Calculated properties

| formula | system | functional | remark | polar displacement in the film's middle as a share of the bulk's (along the bulk's direction) [%] | polar displacement of the cations relative to the anions in the film's middle (in-plane magnitude) [Å] | polar displacement of the cations relative to the anions in the film's middle (toward the positive face) [Å] |
|---|---|---|---|---|---|---|
| a free-standing (111) film of 8 cation layers cut from polar orthorhombic (Pca21) ZrO2 | polar axis c, with 1 × (OH⁻ added on the positive face and H⁺ added on the negative face) per 46 Å² cell | r²SCAN+rVV10 | not checked against measurements | 103 | 0.237 | 0.181 |
| unsupported 6-cation-layer (001) slab cleaved from ferroelectric o-HfO2 (Pca21) | polar along c, 1×2 lateral cell, O²⁻ excess on the positive face and equal deficit on the negative face, each 1 per 52 Å² | r²SCAN+rVV10 | not checked against measurements | 110 | 0.018 | 0.315 |